Computed values

## Al3RuNb8C4 in Imm2, #44
rev-vdW-DF2 results
near-Fermi-level density of states (DOS, window half-width ≈ 0.4 eV): 0.419 states/eV per atom

## Cu3Au-type Pt3Ti
mBEEF results
near-Fermi-level density of states (DOS, window half-width ≈ 0.4 eV): 0.619 states/eV per atom